Simulation summary

interstitial H atom close to the interface of a-Al2O3 with bixbyite-type In2O3(001), 4.9 Å from interface 2 in a-Al2O3, bonded to 1 O for q = +1 and to 2 Al for q = -1
functional: hybrid DFT (HSE06)
remark: one site in one model; a metastable level; its depth differs with its charge; this method missed its lab check; includes rebonding
vertical level above valence band of bixbyite In2O3 (charge -1 to 0): 0.58 eV
relaxation energy after the vertical transition from charge -1 to 0: 1.75 eV
mass-weighted structural difference between the equilibrium geometries in charge states 0 and -1: 7.3 amu^½ Å

Al(CH3)2Cl* → Al(CH3)2* + Cl* on F-precovered, Al-terminated RuAl(100) (13.0 F/nm²), surface cell area 1.07 nm²
functional: harmonic transition-state theory on RPBE//rev-vdW-DF2
remark: the surface itself rearranges; the layer rearranges into a higher form than its reference, and a lower one may exist; an adsorbed state may be short-lived; may be too fast, as any rise to the separated fragments isn't counted
200 °C forward rate constant, log10(k/s⁻¹): 7.5
300 °C forward rate constant, log10(k/s⁻¹): 8.3
400 °C forward rate constant, log10(k/s⁻¹): 8.9

InN:Te (P6₃mc) with [Te] = 4.5×10²⁰ cm⁻³ (1.39% of N sites), non-SOC calculation, ordered array of neutral impurities, host at its undoped r2SCAN lattice constants
functional: DFT (r2SCAN)
remark: not checked against measurements
VBM energy of the doped crystal relative to the pristine VBM, after alignment at the host cores: -0.004 eV
unfolded weight at the valence band edge E_v: 97 %
fraction of the valence band edge state on tellurium: 1.4 %

parallel bilayer of GaSe-type AlS in AbbA BccB stacking, site letters run upward through the stack, cations lowercase and anions uppercase
functional: optB86b-vdW
remark: not checked against measurements
distance from the top atomic plane of the lower layer to the bottom atomic plane of the upper layer: 3.181 angstrom
electrostatic potential of the top vacuum region relative to the bottom one: 9.7 mV
ω_shear (rigid layers): 20.1 cm^-1
out-of-plane rigid-layer mode frequency: 40.5 cm^-1
average electrostatic potential at the top-layer atoms relative to the bottom-layer atoms: 8.7 mV

diamond(100)-(2×1), with one H on each dimer atom, after replacing 1.0 H per nm² by Br, 1.01 nm² surface cell
functional: HSE06//r2SCAN+rVV10
remark: r2SCAN+rVV10 missed its lab check on level shifts
E_VBM − E_vac for the upper half of the slab: -5.34 eV
CBM of the slab's upper half vs. vacuum: -0.80 eV

sinoite (Si2N2O), B–O complex (BSi–ON), C1-symmetric defect with net charge 0
functional: DFT (r2SCAN)
length of the defect's B-O bond: 1.384 angstrom
mean O–Si distance (defect O to 2 Si neighbours): 1.644 angstrom
net μ_spin: 0 Bohr magnetons

α-cristobalite SiO2(101) with a single-silanol surface concentration of 4.9 × 10¹⁴ cm⁻², reaction Sn-O-H* + SiCl4 → Sn-O-SiCl3* + HCl (next cycle's ligand exchange; following O-H* + SnCl4 → O-SnCl3* + HCl and then O-SnCl3* + H2O → O-SnCl2(OH)* + HCl and then O-SnCl2(OH)* + H2O → O-SnCl(OH)2* + HCl and then O-SnCl(OH)2* + H2O → O-Sn(OH)3* + HCl; the grafted Sn is bonded to one O and one OH of the surface), 1.63 nm² supercell
functional: HSE06-D3(BJ)//r2SCAN+rVV10
remark: r2SCAN+rVV10 missed its lab check on barriers; a higher saddle may lie on the way; the starting surface has a lower form
activation energy E_a measured from the adsorbed state: 0.49 eV
energy of the activated complex with the isolated reactants taken as zero: -0.11 eV
E_a,rev (from adsorbed products): 0.84 eV
overall barrier for reaction and desorption, taken as the largest uphill energy difference from any earlier to any later state: 0.49 eV

layered hexagonal phase of GaN containing lithium at 8.33% and phosphorus at 8.33% of the cation sites, constrained to stay flat, fully relaxed, single Ga40Li4P4N48 SQS
functional: HSE06 on r2SCAN+rVV10 geometries
remark: not checked against measurements
energy above the wurtzite phase: 364.8 meV per formula unit